Calculated properties

Substitutional Sr on the K site (Sr_{K}) (next to 4 K, 3 Mg and 4 Sn) in hexagonal K4MgCdSn2 in No. 187 (on 1 of 16 sublattice sites) was studied in PET-OMat-S (machine-learned potential), where its substitution energy E_sub equals -0.5 eV.
A neutral La-site vacancy (V_{La}) (5-fold site) in monoclinic La3NPBi in No. 11 (24-atom supercell) was studied in PBEsol, where its average DOS within approximately ±0.4 eV of the Fermi level equals 0.554 states/eV per atom.